SiO₂/Si(001) stack (structure 2), O vacancy (charge 0; 1.4 Å into the amorphous SiO2 from the interface; nearest its centre are Si at 1.1 Å, Si at 1.4 Å and O at 2.2 Å) in a stack
functional: PBEsol on HSE06 geometries
remark: atoms' shifts narrowly missed their lab check; one small model of the interface
defect-induced Si 2p core-level binding-energy shift without final-state effects, for an individual atom 1.1 Å from the defect centre: -0.07 eV
defect-induced Si 2p core-level binding-energy shift without final-state effects, for an individual atom 1.4 Å from the defect centre: -0.24 eV
initial-state contribution to the defect-induced O 1s binding-energy shift ΔEB of an individual atom 2.2 Å from the defect center (algebraically lower of 2 distinct shifts at that distance): 0.01 eV
defect-induced initial-state O 1s binding-energy shift for one atom 2.2 Å from the defect center (higher-valued of 2 site types at that distance): 0.13 eV
defect-induced O 1s core-level binding-energy shift without final-state effects, for an individual atom 2.4 Å from the defect centre: 0.07 eV
defect-induced O 1s core-level binding-energy shift without final-state effects, for an individual atom 2.5 Å from the defect centre: 0.02 eV

HfO2/SiO2 on Si(001), interstitial H (charge -1; 7.4 Å into the Si from the Si/SiO2 interface at the channel's lower face; nearest its centre are H at 0.0 Å, Si at 1.7 Å and Si at 2.4 Å) in a stack
functional: PBEsol on HSE06 geometries
remark: atoms' shifts narrowly missed their lab check; one small model of the interface
defect-induced Si 2p core-level binding-energy shift without final-state effects, for an individual atom 1.7 Å from the defect centre: -0.40 eV
defect-induced Si 2p core-level binding-energy shift without final-state effects, for an individual atom 2.4 Å from the defect centre: -0.31 eV
change in Si 2p binding energy on introducing the defect (initial-state model, 2-atom average at 2.5 Å from the defect centre): -0.28 eV
defect-induced Si 2p core-level binding-energy shift without final-state effects, for an individual atom 2.6 Å from the defect centre: -0.40 eV
change in Si 2p binding energy on introducing the defect (initial-state model, 2-atom average at 2.7 Å from the defect centre): -0.34 eV
defect-induced Si 2p core-level binding-energy shift without final-state effects, for an individual atom 2.8 Å from the defect centre: -0.22 eV